| Crystal | Symmetry | Case | Method | Remark | Result |
|---|---|---|---|---|---|
| quartz (SiO$_{2}$) | P3$_{2}$21 | fluorine–hydrogen complex (F$_{O}$–H$_{i}$), charge 0, C1 symmetry, local vibrational mode: the highest of 4, mainly a stretch of Si-H | HSE06 at r2SCAN's lattice | - | wave number within the harmonic approximation 2518 cm⁻¹ |
| monoclinic HfO$_{2}$ | P2$_{1}$/c | aluminum–hydrogen complex (Al$_{Hf}$–H$_{i}$), charge 0, C1 symmetry, local vibrational mode: the highest of 2, mainly a stretch of O-H | PBEsol at r2SCAN's lattice | - | wave number within the harmonic approximation 3406 cm⁻¹ |
| clean 2×1-reconstructed Si(001) surface | - | band of the C-H stretch of CH bonded to three Si (one mode per cell) at the reacting site after the step PH3(g) → PH2* + H* (at the two atoms of one dimer (bare Si and bare C)), in-plane cell area of 2.4 nm² | rev-vdW-DF2 | the product may have lower forms | wave number (harmonic) 2918 cm⁻¹ |
| β-Si3N4(0001) with 6.0 NH2 and 6.0 NH per nm² | - | band of the scissor of NH2 bonded to Hf and Si (mixed with the scissor of NH2 bonded to Hf; 4 modes per cell) at the reacting site after the step N-HfCl3* + NH3 → N-HfCl2(NH2)* + HCl (earlier: HfCl4 binds at N-H and loses Cl as HCl), 1.5 nm² cell | rev-vdW-DF2 | such values missed their lab check in r2SCAN+rVV10; the product may have lower forms | harmonic freq. (intensity-weighted avg.) 1510 cm⁻¹ |